Computed values

- Mg$_{3}$Zn$_{4}$O$_{7}$ (space group R3m), neutral vacant Zn site (site 2 of 4), 42-atom cell, from the pure elements: PBE formation enthalpy 5.41 eV
- ordered SnS$_{1.25}$Se$_{0.5}$Te$_{0.25}$ (space group Cm), neutral vacant S site (site 3 of 4), 24-atom cell, from the pure elements: PET-OMat-S (machine-learned potential) formation enthalpy 1.05 eV
- ordered Sn$_{0.5}$Ge$_{0.5}$S$_{0.5}$Te$_{0.5}$ (space group R3m), neutral Ge-on-Sn antisite defect, 28-atom cell, from the pure elements: r2SCAN+rVV10 formation enthalpy 0.55 eV
- ordered Sc$_{0.5}$In$_{0.5}$N (space group P$\bar{3}$m1), neutral vacant Sc site (site 1 of 2), 36-atom cell, from the pure elements: MACE-MPA-0 (machine-learned potential) formation enthalpy 6.24 eV
- ordered Cd$_{0.5}$Zn$_{0.5}$S$_{0.75}$Se$_{0.25}$ (space group P3m1), neutral vacant Cd site (next to 1 S and 3 Se), 32-atom cell, from the pure elements: PET-OMAD-S (machine-learned potential) formation enthalpy 2.63 eV
- ordered ScIn$_{0.5}$Al$_{0.5}$O$_{3}$ (space group R3), neutral vacant Al site, 40-atom cell, from the pure elements: SevenNet-l3i5 (machine-learned potential) formation enthalpy 10.64 eV
- HfTiNbN$_{3}$ (space group I4mm), neutral Nb-on-Ti antisite defect, 30-atom cell, from the pure elements: MACE-MPA-0 (machine-learned potential) formation enthalpy 1.29 eV
- Ta$_{6}$CN$_{2}$ (space group P312), neutral vacant N site (site 1 of 2), 27-atom cell, from the pure elements: PET-OMat-S (machine-learned potential) formation enthalpy 3.56 eV